DFT results

[r2SCAN] Ca5Zn2Sn5 (space group #71): formation energy per atom = -0.6 eV per atom
[r²SCAN+U] Sr2Ti2O5 (space group #65): formation energy per atom = -3.2 eV per atom
[r2SCAN] Sr2Pd3As3 (space group #71): average interband ε₂ between 800 and 2500 nm = 21
[HSE06] Gd2GeB2O8 (space group #60): computed bandgap = 6.7 eV
[r²SCAN+U] Ti2TaO6 (space group #12): energy above the hull (EAH) = 48 meV per atom, crystal density = 6.42 g/cm3, energy of formation including the spin-orbit interaction = -3.210 eV per atom
[r2SCAN] Ca2PtZn (space group #11): electronic density of states at the Fermi level N(EF) = 0.53 per eV per atom
[r2SCAN] Zr3NiRh2 (space group #65): Zr 4d partial density of states at the Fermi level per eV per Zr atom = 0.99, Ni 3d partial density of states at the Fermi level per eV per Ni atom = 0.90, Rh 4d partial density of states at the Fermi level per eV per Rh atom = 0.57
[r²SCAN+rVV10] C14H13IN2O5 (space group #9): Bader volume averaged over C sites = 9.1 Å³, Bader volume averaged over H sites = 6.4 Å³, Bader volume averaged over O sites = 14.9 Å³, Bader volume averaged over N sites = 11.8 Å³, Bader volume averaged over I sites = 39.8 Å³
[r2SCAN] Zn2In2Sn (space group #10): 400–700 nm absorption cross section per volume of a sphere in water in the small-particle limit = 4.8 μm²/μm³, 700–1350 nm absorption cross section per volume of a sphere in water in the small-particle limit = 1.4 μm²/μm³
[r2SCAN] La2Mo2Ge2C (space group #12): worst-axis resistivity scaling figure of merit ρ0 × λ = 46.9 ×10⁻¹⁶ Ω m²
[r2SCAN] La2MgRh4Ga3 (space group P-4m2): principal component of the electric field gradient at the lanthanum site = -1.79 ×10²¹ V/m², asymmetry parameter of the electric field gradient at La = 0.36, magnitude of the La quadrupole coupling constant = 8.92 MHz, highest-frequency La NQR line = 1.89 MHz, principal component of the electric field gradient at the magnesium site = 0.37 ×10²¹ V/m², asymmetry parameter of the electric field gradient at Mg = 0.00
[r2SCAN] ZrNi4Al2 (space group P21/m): real part of the relative permittivity at 633 nm = -0.74, Im(ε) at 633 nm = 19
[r2SCAN] rhodium phosphate (RhPO4) (space group #74): E(VB) − E(VB−1) = 0.00 eV
[r2SCAN] TaNb6Ir (space group #65): 400–700 nm absorption cross section per volume of a sphere in water in the small-particle limit = 12 μm²/μm³, 700–1350 nm absorption cross section per volume of a sphere in water in the small-particle limit = 3.0 μm²/μm³
[r²SCAN+rVV10] K2YGaI6 (space group #146): energy above the hull (EAH) = 66 meV per atom, cohesive energy of the solid = 3.15 eV per atom, crystal density = 3.85 g/cm3, energy of formation including the spin-orbit interaction = -1.342 eV per atom
[r2SCAN] NpCu4Al8 (space group I4/mmm): formation energy per atom = -0.3 eV per atom